Simulation summary

Compound  Space group  lab value  Functional  Result
lithium aluminum disulfide  Pna2_1  -  r²SCAN  crystallographic density D_x 2.05 g/cm³; energy relative to competing phases -89 meV atom⁻¹; cohesive energy E_c 4.24 eV/atom
Hf2CoOs  Fm-3m  -  r²SCAN  crystallographic density D_x 15.12 g/cm³; energy relative to competing phases -12 meV atom⁻¹; cohesive energy E_c 7.00 eV/atom; D(E_F) 0.31 per eV per atom
Ag2Cs2F9  P422  -  r²SCAN  crystallographic density D_x 3.85 g/cm³; energy relative to competing phases 73 meV atom⁻¹; cohesive energy E_c 2.89 eV/atom
Pt2Li5H12  R-3m  -  r²SCAN  crystallographic density D_x 4.41 g/cm³; energy relative to competing phases 64 meV atom⁻¹; cohesive energy E_c 2.86 eV/atom; D(E_F) 0.08 per eV per atom
IrFeSrKO6  I-4  -  r²SCAN+U  crystallographic density D_x 6.47 g/cm³; energy relative to competing phases 7 meV atom⁻¹
NaInTe2  I-42d  -  GGA-PBE  crystallographic density D_x 4.11 g/cm³; energy relative to competing phases -20 meV atom⁻¹; cohesive energy E_c 2.65 eV/atom
Sr2MoO4  I4/mmm  -  r²SCAN+U  crystallographic density D_x 5.50 g/cm³; energy relative to competing phases -2 meV atom⁻¹
Sn2Ir2HfSb  R3m  -  r²SCAN  crystallographic density D_x 11.98 g/cm³; energy relative to competing phases -33 meV atom⁻¹; cohesive energy E_c 5.55 eV/atom; D(E_F) 0.28 per eV per atom
tetraphosphorus octoxide  C2/c  P2O4 (phase not stated): density = 2.54 g/cm³ (molecular formula P4O8)  rev-vdW-DF2  crystallographic density D_x 2.54 g/cm³
BeCs4P2  R-3m  -  r²SCAN+rVV10  crystallographic density D_x 3.61 g/cm³; energy relative to competing phases -65 meV atom⁻¹; cohesive energy E_c 2.54 eV/atom
MoTl2Cl5  I4/mcm  -  r²SCAN+U+rVV10  crystallographic density D_x 5.18 g/cm³
B4SeS3  R-3m  -  r²SCAN  crystallographic density D_x 2.99 g/cm³; energy relative to competing phases 17 meV atom⁻¹; cohesive energy E_c 4.92 eV/atom
antimony(III) oxide  I4_1cd  Sb2O3 (phase not stated): density = 5.76 g/cm³ (one of two listed values), cohesive energy = 4.14 eV per atom (heats of formation)  r²SCAN+rVV10  crystallographic density D_x 4.53 g/cm³; energy relative to competing phases 123 meV atom⁻¹; cohesive energy E_c 4.15 eV/atom
VCrAlO7  P2_1/c  -  r²SCAN  crystallographic density D_x 3.22 g/cm³; energy relative to competing phases 46 meV atom⁻¹; cohesive energy E_c 5.50 eV/atom
NiCs3SiO5  P2_1  -  r²SCAN+U  crystallographic density D_x 4.52 g/cm³
CrBaHO2  Cm  -  r²SCAN  crystallographic density D_x 5.65 g/cm³; energy relative to competing phases 11 meV atom⁻¹; cohesive energy E_c 4.81 eV/atom